crystal & symmetry & system & method & remark & result \\
\hline
MoN & Pnma & Mg migration by the interstitial mechanism, axes b < c < a & RPBE on r2SCAN geometries & not checked against measurements; the perfect host can distort, which makes this less sure & migration barrier E$_m$ (∥ [010]) 2.08 eV; migration barrier in all three dimensions 2.58 eV; formation energy of the highest transition state for Mg migration, referenced to bulk Mg 8.77 eV \\
Nb & - & Ta–vacancy pair moving on the Nb sublattice, path: the lowest for long-range travel & PBEsol & an unconfirmed saddle & E$_m$ 0.55 eV \\
hexagonal AlTa$_2$C & P6$_3$/mmc, No. 194 & Mn diffusing interstitially & RPBE on r2SCAN geometries & not checked against measurements & E$_m$ in the (001) plane 0.26 eV; upper limit on the migration energy for diffusion in all three dimensions 5.80 eV; formation energy of the highest transition state for Mn migration, referenced to bulk Mn 2.18 eV \\
hexagonal NbSi$_2$ & P6$_2$22, No. 180 & vacancy-mediated Pt diffusion, replacing silicon, with a silicon-site vacancy as its partner & PBEsol on r2SCAN geometries & not checked against measurements; activation energies built on it missed their lab check & migration barrier E$_m$ (∥ [001]) 0.91 eV; upper limit on the migration energy for diffusion in all three dimensions 1.07 eV; highest saddle-point energy for solute jumps, relative to the most stable solute–vacancy pair 0.79 eV \\
diffusion of the pair of substitutional Ru and a vacancy on Si sites in bulk C11b WSi2 & - & - & RPBE & not checked against measurements & migration energy barrier 0.91 eV \\
hexagonal Os & P6$_3$/mmc, No. 194 & vacancy-mediated Au diffusion, replacing osmium, with an osmium-site vacancy as its partner & PBEsol on r2SCAN geometries & not checked against measurements & E$_m$ in the (001) plane 3.27 eV; upper limit on the migration energy for diffusion in all three dimensions 3.48 eV; highest saddle-point energy for solute jumps, relative to the most stable solute–vacancy pair 1.88 eV; binding energy of the solute–vacancy pair (positive values mean binding) 0.63 eV \\
diffusion of the interstitial H along the Σ7 (321)[-111] symmetric tilt grain boundary in CsCl-type NiAl & - & - & PBEsol & not checked against measurements & [$\bar{1}$11] migration barrier 0.40 eV; [1$\bar{4}$5] migration barrier 0.78 eV; migration barrier along the easiest direction, referenced to bulk -0.16 eV; migration barrier in the easiest direction minus the bulk's, plus the segregation energy -0.67 eV \\
theta-Al$_2$O$_3$ & - & Mo diffusing interstitially, path: the lowest for long-range travel along one line, charge +2 & r2SCAN & not checked against measurements & E$_m$ 0.84 eV \\
NbB2 & P6/mmm & Ni migration by the vacancy mechanism, on Nb's site, paired with a vacancy of Nb & optB86b-vdW on r2SCAN geometries & not checked against measurements; activation energies built on it missed their lab check & E$_m$ in the (001) plane 4.64 eV; upper limit on the migration energy for diffusion in all three dimensions 7.26 eV; highest saddle-point energy for solute jumps, relative to the most stable solute–vacancy pair 4.64 eV \\
HfB2 & P6/mmm & K migration by the vacancy mechanism, on Hf's site, paired with a vacancy of Hf & optB86b-vdW on r2SCAN geometries & not checked against measurements; activation energies built on it missed their lab check & E$_m$ in the (001) plane 5.34 eV; upper limit on the migration energy for diffusion in all three dimensions 8.68 eV; highest saddle-point energy for solute jumps, relative to the most stable solute–vacancy pair 2.02 eV \\
diffusion of the interstitial O along the coincidence interface of RuAl(110) with N-terminated TiN(111) & - & matched at 13:21 surface cells, rotated by 11.3°, TiN strained by 1.7% and -1.2% & PBEsol & the same calculation in r2SCAN missed its lab check; an idealized interface; metastable, as the host can rebuild around the defect & [001] migration barrier 1.41 eV; [1$\bar{1}$0] migration barrier 1.41 eV; migration barrier along the easiest direction, referenced to bulk 0.03 eV; migration barrier in the easiest direction minus the bulk's, plus the segregation energy -0.52 eV \\
cubic NiSi$_2$ & Fm$\bar{3}$m, No. 225 & Cd diffusing interstitially & r2SCAN & not checked against measurements & migration barrier in all three dimensions 1.92 eV; formation energy of the highest transition state for Cd migration, referenced to bulk Cd 7.05 eV \\
tetragonal Al$_3$Ru$_2$ & I4/mmm, No. 139 & vacancy-mediated Ti diffusion, replacing aluminum, with an aluminum-site vacancy as its partner & r2SCAN & not checked against measurements; a lower, disordered structure isn't counted; an upper bound; activation energies built on it missed their lab check & E$_m$ in the (001) plane 1.04 eV; upper limit on the migration energy for diffusion in all three dimensions 3.69 eV; highest saddle-point energy for solute jumps, relative to the most stable solute–vacancy pair 0.98 eV \\
cubic W & Pm$\bar{3}$n, No. 223 & vacancy-mediated Ge diffusion, replacing tungsten, with a tungsten-site vacancy as its partner & r2SCAN & not checked against measurements & migration barrier in all three dimensions 2.99 eV; highest saddle-point energy for solute jumps, relative to the most stable solute–vacancy pair 1.49 eV; binding energy of the solute–vacancy pair (positive values mean binding) 0.47 eV \\
tetragonal IrO$_2$ & P4$_2$/mnm, No. 136 & vacancy-mediated In diffusion, replacing iridium, with an iridium-site vacancy as its partner & RPBE on r2SCAN geometries & not checked against measurements; activation energies built on it missed their lab check & migration barrier E$_m$ (∥ [1$\bar{1}$0]) 4.02 eV; in-plane (001) migration barrier, upper bound 4.37 eV; upper limit on the migration energy for diffusion in all three dimensions 4.37 eV; highest saddle-point energy for solute jumps, relative to the most stable solute–vacancy pair 2.36 eV \\
NbN & P-6m2 & Os migration by the vacancy mechanism, on Nb's site, paired with a vacancy of Nb & optB86b-vdW on r2SCAN geometries & not checked against measurements; activation energies built on it missed their lab check & E$_m$ in the (001) plane 3.59 eV; upper limit on the migration energy for diffusion in all three dimensions 4.11 eV; highest saddle-point energy for solute jumps, relative to the most stable solute–vacancy pair 3.35 eV \\